Calculated properties

Ni₃Nb/amorphous HfSiO₄ was studied in r2SCAN with HSE06 band edges (remark: a learned potential made the glass; doubtful), where its EF − Ev at the interface equals 4.368 eV.
Within r2SCAN with HSE06 band edges, crystalline OsW on amorphous Al2O3 with 2 O/nm² between them (remark: a learned potential made the glass; doubtful) is found to have an EF − Ev at the interface of 3.775 eV.
Within r2SCAN with hybrid band edges, an amorphous Hf₀.₈Nb₀.₂O₁.₈N₀.₂/4H-SiC stack (remark: a learned potential made the glass) is found to have a valence band offset ΔEv (positive if lower in the insulator) of 1.66 eV.
crystalline TiW/amorphous Al₂O₃, with 2 interfacial O atoms per nm² was studied in r2SCAN with HSE06 band edges (remark: a learned potential made the glass; doubtful), where its EF − Ev at the interface equals 4.144 eV.
Within r2SCAN with HSE06 band edges, Pt₃Re/amorphous Al₂O₃ (remark: a learned potential made the glass; doubtful) is found to have an EF − Ev at the interface of 3.111 eV.
largely disordered PbRh on amorphous ZrO2 with 4.5 O/nm² between them was studied in r2SCAN with HSE06 band edges (remark: a learned potential made the glass; doubtful), where its EF − Ev at the interface equals 2.696 eV.
crystalline NbC/amorphous Al₂O₃ was studied in r2SCAN with HSE06 band edges (remark: a learned potential made the glass; doubtful), where its EF − Ev at the interface equals 4.175 eV.
Fe₃Mo/amorphous ZrO₂ was studied in r2SCAN with HSE06 band edges (remark: a learned potential made the glass; doubtful), where its EF − Ev at the interface equals 3.687 eV.
the Cr₂AlC(0001) [P6₃/mmc]/BiOF(001) [P4/nmm] interface was studied in r2SCAN+rVV10 with HSE06 band edges (remark: this method failed a lab check: a barrier's change between two metals on one substrate), where its EF − Ev at the interface equals 3.85 eV.
Al₃W/amorphous ZrO₂ was studied in r2SCAN with HSE06 band edges (remark: a learned potential made the glass; doubtful), where its EF − Ev at the interface equals 4.238 eV.
Within r2SCAN with HSE06 band edges, crystalline W/amorphous Al₂O₃, with 2 interfacial O atoms per nm² (remark: a learned potential made the glass; doubtful) is found to have an EF − Ev at the interface of 3.964 eV.
Within r2SCAN with HSE06 band edges, Zr₃Hf/amorphous Al₂O₃ (remark: a learned potential made the glass; doubtful) is found to have an EF − Ev at the interface of 4.641 eV.
largely disordered CaCu/amorphous HfO₂, with 2 interfacial O atoms per nm² was studied in r2SCAN with HSE06 band edges (remark: a learned potential made the glass; doubtful), where its EF − Ev at the interface equals 4.611 eV.
Within r2SCAN with hybrid band edges, an amorphous Ti₀.₈La₀.₂O₁.₃₈N₀.₃₅/4H-SiC stack (remark: a learned potential made the glass) is found to have a valence band offset ΔEv (positive if lower in the insulator) of 1.20 eV.
Within r2SCAN with HSE06 band edges, Bi₃Ta/amorphous ZrO₂ (remark: a learned potential made the glass; doubtful) is found to have an EF − Ev at the interface of 3.745 eV.
Within r2SCAN with HSE06 band edges, crystalline Nb₃ZrN₄/amorphous HfSiO₄, with 2 interfacial O atoms per nm² (remark: a learned potential made the glass; doubtful) is found to have an EF − Ev at the interface of 3.961 eV.
an amorphous Ge₀.₉Ga₀.₁O₁.₉₅/4H-SiC stack was studied in r2SCAN with hybrid band edges (remark: a learned potential made the glass), where its valence band offset ΔEv (positive if lower in the insulator) equals 3.612 eV.
NbY/amorphous ZrO₂ was studied in r2SCAN with HSE06 band edges (remark: a learned potential made the glass; doubtful), where its EF − Ev at the interface equals 4.301 eV.
Ni₃Hf/amorphous HfO₂ was studied in r2SCAN with HSE06 band edges (remark: a learned potential made the glass; doubtful), where its EF − Ev at the interface equals 3.935 eV.
Within r2SCAN with HSE06 band edges, largely disordered Zn₃Hf/amorphous HfO₂, with 4.5 interfacial O atoms per nm² (remark: a learned potential made the glass; doubtful) is found to have an EF − Ev at the interface of 4.028 eV.
Bi3Ir on amorphous SiO2 was studied in r2SCAN with HSE06 band edges (remark: a learned potential made the glass; doubtful), where its EF − Ev at the interface equals 5.309 eV.
Within r2SCAN+rVV10 with HSE06 band edges, the NbC(100)–monolayer BiOI interface (remark: this method failed a lab check: a barrier's change between two contacts, against spectra) is found to have an EF − Ev at the interface of 2.628 eV.
Bi3Hf on amorphous SiO2 was studied in r2SCAN with HSE06 band edges (remark: a learned potential made the glass; doubtful), where its EF − Ev at the interface equals 5.098 eV.
Within r2SCAN with HSE06 band edges, Pb₃Ca/amorphous HfSiO₄ (remark: a learned potential made the glass; doubtful) is found to have an EF − Ev at the interface of 5.204 eV.
Within r2SCAN with hybrid band edges, amorphous Y0.7Zr0.3O1.65 on GaN (remark: a learned potential made the glass) is found to have a valence band offset ΔEv (positive if lower in the insulator) of 1.27 eV.
largely disordered TlZr on amorphous ZrO2 was studied in r2SCAN with HSE06 band edges (remark: a learned potential made the glass; doubtful), where its EF − Ev at the interface equals 4.191 eV.
Within r2SCAN+rVV10 with HSE06 band edges, the Bi(0001) [R3̄m]/Bi₂Se₃(0001) [R3̄m] interface (remark: this method failed a lab check: a barrier's change between two metals on one substrate) is found to have an EF − Ev at the interface of 1.07 eV.
crystalline HfTaC₂/amorphous Al₂O₃ was studied in r2SCAN with HSE06 band edges (remark: a learned potential made the glass; doubtful), where its EF − Ev at the interface equals 4.651 eV.
Within r2SCAN with hybrid band edges, an amorphous Ti₀.₅Zr₀.₅O₁.₇₁N₀.₁₉/4H-SiC stack (remark: a learned potential made the glass) is found to have a valence band offset ΔEv (positive if lower in the insulator) of 1.594 eV.
Within r2SCAN with HSE06 band edges, crystalline Ta₃NbN₄/amorphous Al₂O₃, with 4.5 interfacial O atoms per nm² (remark: a learned potential made the glass; doubtful) is found to have an EF − Ev at the interface of 3.583 eV.
Within r2SCAN with HSE06 band edges, HfMn/amorphous HfO₂ (remark: a learned potential made the glass; doubtful) is found to have an EF − Ev at the interface of 4.283 eV.
Ta3Ni on amorphous ZrO2 was studied in r2SCAN with HSE06 band edges (remark: a learned potential made the glass; doubtful), where its EF − Ev at the interface equals 3.998 eV.